DFT results

ScGe(001)/AlN(101̄0) by r2SCAN+rVV10 with HSE06 band edges (remark: this method failed a lab check: a barrier's change between two metals on one substrate) → n-type barrier height 2.47 eV, p-type barrier height 3.18 eV
TiIr₃(110)/AlP(110) by r2SCAN+rVV10 with HSE06 band edges (remark: this method failed a lab check: a barrier's change between two metals on one substrate) → n-type barrier height 0.796 eV, p-type barrier height 1.47 eV
VRh₃(110)/rhombohedral LaAlO₃(112̄0) by r2SCAN+rVV10 with HSE06 band edges (remark: this method failed a lab check: a barrier's change between two metals on one substrate) → n-type barrier height 1.65 eV, p-type barrier height 3.60 eV
CdSe(0001) contacted by W by r2SCAN with HSE06 band edges (remark: this method failed a lab check: a barrier's change between two contacts on one III–V crystal; this method failed a lab check: a barrier's change between two nitrides or other such compounds on Si or Ge) → n-type barrier height -0.602 eV, p-type barrier height 2.02 eV
Tc(101̄1)/InF₃(101̄4) by r2SCAN+rVV10 with HSE06 band edges (remark: this method failed a lab check: a barrier's change between two metals on one substrate) → n-type barrier height 1.31 eV, p-type barrier height 5.12 eV
InP(110) contacted by CoSi₂ by r2SCAN with HSE06 band edges (remark: this method failed a lab check: a barrier's change between two contacts on one III–V crystal; this method failed a lab check: a barrier's change between two nitrides or other such compounds on Si or Ge) → n-type barrier height 0.432 eV, p-type barrier height 0.904 eV
Pt on InGaP2(110) by r2SCAN with HSE06 band edges (remark: this method failed a lab check: a barrier's change between two contacts on one III–V crystal; this method failed a lab check: a barrier's change between two nitrides or other such compounds on Si or Ge) → n-type barrier height 0.992 eV, p-type barrier height 0.742 eV
Hf(0001) on BeO(10−10) (wurtzite structure) by r2SCAN+rVV10 with HSE06 band edges → n-type barrier height 4.62 eV